[r2SCAN+rVV10] cluster of 3 molybdenum atoms on the (101) face of α-cristobalite SiO₂ bearing 4.9 silicon-hydrogen bonds per square nanometer (remark: this method missed its lab check; reactions weren't searched for, so a lower one may exist): energy of a form that breaks surface bonds, relative to the lowest intact form = -3.46 eV